ScFe2 in Fd-3m, element: Fe, temperature: 1200, vacancies: 2; PET-OMat, by classical dynamics; log₁₀ of the iron self-diffusion coefficient (or its upper limit) from molecular dynamics with a universal machine-learning potential at 1200 K with 2% of Fe sites vacant: -8.26 cm²/s; Arrhenius barrier E_act for Fe diffusion at a vacancy fraction of 2% on Fe sites, by MD with a universal ML force field: 0.81 eV